DFT results

Formula & Symmetry & Functional & Remark & Pugh's ratio B/G & Longitudinal wave velocity [km s⁻¹] & S-wave velocity V$_S$ [km s⁻¹] & Mean sound speed [km s⁻¹] & T$_{Debye}$ [K] & κ$_{min}$ [W/mK] \\
\hline
YbAgGa$_2$ & Pnma, #62 & r2SCAN & metallic, and in good metals electrons carry most of the heat & 1.74 & 3.83 & 2.19 & 2.43 & 270 & 0.64 \\
trirutile-type MgTa$_2$O$_6$ & - & r2SCAN & - & 1.92 & 6.50 & 3.61 & 4.02 & 531 & 1.5 \\
Zr$_2$PtAuAl$_2$ & P$\bar{6}$m2, #187 & r2SCAN & metallic, and in good metals electrons carry most of the heat & 2.22 & 4.90 & 2.60 & 2.91 & 331 & 0.82 \\
FeOF & Pmc2$_1$, #26 & r²SCAN+U & - & 2.31 & 7.17 & 3.76 & 4.20 & 563 & 1.7 \\
ZnIn$_2$GeO$_6$ & R3, #146 & r2SCAN & - & 2.33 & 5.89 & 3.08 & 3.44 & 458 & 1.3 \\
GaCrSe3 & Cmc21 & r²SCAN+rVV10 & - & 1.85 & 3.64 & 2.04 & 2.27 & 240 & 0.54 \\
Ti$_4$FeIr$_3$ & I4/mmm, #139 & r2SCAN & metallic, and in good metals electrons carry most of the heat & 3.32 & 5.10 & 2.37 & 2.67 & 325 & 0.92 \\
Bi$_4$MnTe$_7$ & C2/m, #12 & r²SCAN+rVV10 & - & 1.90 & 2.73 & 1.52 & 1.69 & 156 & 0.31 \\